Calculated properties

Task: estimate the MACE-MPA-0 (machine-learned potential) result for trigonal InAl3N2As2 [No. 156].
Answer: ΔHf -0.36 eV/atom

Task: estimate the LAK result for rhombohedral Sc2ZnGeO6 [No. 148] (remark: doubtful: it includes the strain energy of another functional's geometry).
Answer: ΔHf -2.75 eV/atom